Calculated properties

When Hf₄Pd₃SrO₁₂ (space group Im3̄, No. 204) is calculated with r2SCAN meta-GGA, the field gradient's asymmetry (O) is 0.35, the quadrupole coupling size (O) is 4.38 MHz and the highest NQR line (O) is 1.29 MHz.

When Mn4ZnGaN2 (space group P-6m2) is calculated with r2SCAN meta-GGA, the elastic constant (C11) is 167 GPa, the elastic constant (C12) is 40.2 GPa, the elastic constant (C13) is 39.4 GPa, the elastic constant (C33) is 195 GPa and the elastic constant (C44) is 73.8 GPa.